{"compound": "intermetallic CaMg", "system": "(11-20) surface slab, ~7 Å thick ({110} of the parent cubic lattice), outermost Ca replaced by Sr", "method": "PBE", "density of states within about 0.2 eV of the Fermi level [states/eV per atom]": 1.011}
{"compound": "gamma-MoC", "space_group": "P-6m2", "method": "r2SCAN", "density of states within about 0.2 eV of the Fermi level [states/eV per atom]": 0.195, "mean Fermi velocity [10⁵ m/s]": 5.791}